DFT results

| Compound | Symmetry | Case | Method | Remark | Conductivity ratio σ/σ_bulk assuming equal, constant relaxation times | Ballistic conductance relative to the clean film along the same crystal direction |
|---|---|---|---|---|---|---|
| cubic NiAl (nickel monoaluminide) | Pm-3m | freestanding (111) thin film (t = 1.07 nm), thickness 13 atomic layers, two Al-terminated surfaces, plus an ordered top-side N adlayer, areal density 7.1 at./nm², T = 300 K, I ∥ [10-1] | PBEsol on rescaled r2SCAN geometries | not checked against measurements | 0.266 | 0.710 |